Formula	Space group	System	Functional	Remark	Result
amorphous In-Ga-Zn-O (In:Ga:Zn = 1:2:1)	-	O atom (bonded to 1 In and 2 Ga; 3.39 Å from the defect) at interstitial H (charge -1; as H on metal; nearest metals In at 1.7 Å, Ga at 2.5 Å, Ga at 3.1 Å, Ga at 3.1 Å and In at 3.2 Å)	r2SCAN	such values missed their lab check; a learned potential made the glass; usually not the lowest form at this charge	nuclear quadrupole coupling constant C_Q of ¹⁷O 5.78 MHz; electric-field-gradient (EFG) asymmetry η 0.07
amorphous SiO2 with free surface OH in reconstructed form, with HF added at 5.5 per nm²	-	recoil ejection of SiF2 from the surface, kick along the outward normal to the group SiF2 as a whole, which has 2 Si-O bonds to the surface and whose Si lies 2.10 Å below the highest atom, 1.45 nm² cell at 0 K	r²SCAN molecular dynamics	not checked against measurements; a learned potential made the glass; the threshold for a recoil of one of its atoms alone could be quite different	threshold kick energy for the Si to escape as SiF2O 19.4 eV
Zn-Ti co-doped wurtzite GaN with 16.7% Zn and 16.7% Ti on the cation sites	-	(0001) film at 0% biaxial strain, one quasi-random Ga32Zn8Ti8N48 cell, uniform polarization reversal through the layered hexagonal structure	PBEsol	not checked against measurements	activation barrier for ferroelectric switching 385.3 meV per formula unit; relative energy of the reversed state (initial state = 0, dopants not redistributed) -0.6 meV per formula unit; Ps = ΔP/2 along the c axis 130.0 μC/cm²
fcc Al symmetric tilt Σ5 (210)/[001] GB with Ti solute	-	one solute atom per 0.89 nm²	r2SCAN	this method missed its lab check; may depend on the cell's size	ΔE_seg for the most stable segregation site, bulk Al substitutional reference (negative = attractive) -0.19 eV
gaseous BiO	-	name: bismuth monoxide	binary-encounter-Bethe (BEB) theory on Hartree-Fock orbitals with an ωB97M-V threshold	not checked against measurements	total electron-impact ionization cross section at 10 eV 0.255 Å²; total electron-impact ionization cross section at 12 eV 0.691 Å²; total electron-impact ionization cross section at 15 eV 1.68 Å²
4H-SiC	P63mc, no. 186	Rh_Si center, 4H polytype, charge -1, spin 1, on the hexagonal site of Si, about Cs symmetry, nucleus: C with 4 Si at 1.87 to 1.89 Å, 4.77 Å from the atom with the most spin, mean of 4 alike	HSE06	the ground state is unsure	A_iso(¹³C) 7.12 MHz; ¹³C anisotropic hyperfine parameter b (A∥ = a + 2b) 0.85 MHz; atomic spin population (Voronoi partitioning) 0.016 electrons; l = 0 projected spin population in the atom's PAW sphere 0.002 electrons; Np↑ − Np↓ in the atom's PAW sphere 0.008 electrons
deprotonation of aqueous [Hg(SO4)(H2O)5] to give [Hg(SO4)(OH)(H2O)2]⁻, 2 H2O and H⁺	-	ligand, in any protonation state: sulfate	ωB97M-V/SMD//B3LYP-D4 with no outer waters and a literature proton hydration energy	this method missed its lab check; the method's mean absolute error on like measurements is 4.1 log units	ionisation constant pKa at 25 °C -1.4; ΔG°_rxn(25 °C) -7.9 kJ mol⁻¹
Si(100)-(2×1) fully terminated by H–Si–Si–OH dimers, all oriented the same way along the row	-	reaction O-H* + O-SiH2(NEt2)* → (O)2SiH2* + HNEt2 (later ligand exchange; following O-H* + SiH2(NEt2)2 → O-SiH2(NEt2)* + HNEt2; the grafted Si is bonded to one O of the surface), 1.18 nm² cell	transition-state theory on HSE06-D3(BJ)//r²SCAN+rVV10	r2SCAN+rVV10 missed its lab check on barriers; may be largely strain	lg(k/s⁻¹) for passage through the transition state at 100 °C 0.3; lg(k/s⁻¹) for passage through the transition state at 200 °C 2.8; lg(k/s⁻¹) for passage through the transition state at 300 °C 4.5; lg(k/s⁻¹) for passage through the transition state at 400 °C 5.7
As segregated at the Σ5 (210)[001] symmetric tilt grain boundary in bcc Mo	-	one solute atom per 0.89 nm²	r2SCAN	not checked against measurements	FS segregation energy with the solute in its most stable site on either fracture surface, substitutional site in bulk Mo as zero (negative = bound) -3.51 eV
fourth transition state in the aqueous cleavage of the Si-N bond of Si(NHSiH3)(NH2)2-NHSiH3 (a cluster model of silicon nitride) by H2F3⁻	-	3 further explicit waters, etchant at 1 mol/L, associative path; at this point: H transfer	B3LYP-D4/C-PCM	-	distance between the central Si and the leaving N 1.886 Å; magnitude of the imaginary wavenumber 844 cm^-1
baddeleyite (ZrO2)	-	C_i center, net spin 0 μB at charge +2 and 1 μB at charge +1	HISS	one charge is never the lowest (negative U); the host also self-traps holes; such values missed their lab check	vertical PL energy, valence band hole captured by the defect at q = +1 2.51 eV; vertical optical transition energy for hole ionization at q = +2 5.67 eV
β-Si3N4(0001), surface coverage 6.0 NH2 nm⁻² and 6.0 NH nm⁻²	-	reaction N-SiH2Cl* + NH3 + NH3 → N-SiH2(NH2)* + NH3·HCl (co-reactant's ligand exchange; following N-H* + SiH2Cl2 → N-SiH2Cl* + HCl; the grafted Si is bonded to one NH of the surface), 1.50 nm² cell	ωB97M-V//r²SCAN+rVV10 with a CCSD(T) cluster correction	not checked against measurements	E_ads of both co-adsorbed molecules before reaction (negative if bound) -0.61 eV; E(adsorbed products) − E(separated reactants), before desorption -0.41 eV
h-BN	-	C_B–N_B complex, at the measured lattice, charge 0, C1 symmetry, local vibrational mode: the only one, mainly a stretch of N-C	r2SCAN	may lie within the host's longitudinal optical band	fractional contribution of the defect's carbon atom to the kinetic energy of the mode 0.48; squared amplitude of the normalised mass-weighted eigenvector on one N atom at a distance of 1.28 Å from the defect C 0.33; angle between the c axis and the displacement of the defect C atom 80 deg
Si-Si cleavage by HF2⁻(aq) in SiGe modeled as the SiH2(OH)-Si(SiH3)2GeH3 cluster	-	3 further explicit waters, etchant at 1 mol/L, associative path	ωB97M-V/SMD//B3LYP-D4	this method missed its lab check; rough, as its top isn't a saddle	overall free-energy barrier ΔG‡ (25 °C, largest climb from the reactants or any earlier minimum) 54.4 kJ mol⁻¹; log10(k_Eyring/s⁻¹) per bond at 25 °C with 1 mol/L etchant 3.3; log10 of the bimolecular Eyring rate constant per bond (L mol⁻¹ s⁻¹, 25 °C, dilute limit) 3.3
hexagonal GaN	-	Ge_Ga–Mn_Ga complex, charge +1, spin 2, about C1 symmetry, nucleus: Mn with 4 N at 1.92 to 2.08 Å, part of the defect and with the most spin	DD-PBE0 on HSE06 geometries	transition-metal guests' couplings missed their lab check; the orbital term is left out, and may be large	isotropic part of the manganese-55 hyperfine interaction -91.1 MHz; axial hyperfine constant b(⁵⁵Mn) (A∥ = A_iso + 2b) -25.9 MHz
hydroxylated rutile SnO2 (110) surface with terminal and bridging OH densities of 4.7 and 4.7 nm⁻² respectively	-	reaction O-H* + SiH3(NiPr2) → O-SiH3* + HNiPr2 (first ligand exchange), 1.29 nm² cell	transition-state theory on HSE06-D3(BJ)//r²SCAN+rVV10	r2SCAN+rVV10 missed its lab check on barriers; a higher saddle may lie on the way; a lower path may exist; other bonds change too; sensitive to the slab's thickness	base-10 logarithm of the rate constant (s⁻¹) at 100 °C, with the adsorbed state as the initial state 10.4; base-10 logarithm of the rate constant (s⁻¹) at 200 °C, with the adsorbed state as the initial state 10.8; base-10 logarithm of the rate constant (s⁻¹) at 300 °C, with the adsorbed state as the initial state 11.1; base-10 logarithm of the rate constant (s⁻¹) at 400 °C, with the adsorbed state as the initial state 11.3